Simulation summary

Calculations on F32H16N16O48SiXe15 (Cm) with r2SCAN+D4 yield a ΔEf of -0.58 eV per atom.
With r2SCAN+U+rVV10, we obtain for O8Ti4V (P1) a site magnetic moment (max.) of 1.85 Bohr magnetons, a net magnetization of 0.00 T and an energy of the lowest non-ferromagnetic order relative to the ferromagnetic state of -16 meV per magnetic atom.
With PBEsol, we obtain for InWO4 (P-1) a bulk modulus of 175 GPa.
With the study of doping limits (r2SCAN+rVV10, against HSE06's band edges), we obtain for In5P3Te3 (Cm) a p-type pinning energy relative to the VBM of -0.24 eV and an n-type pinning energy below the CBM of -0.222 eV.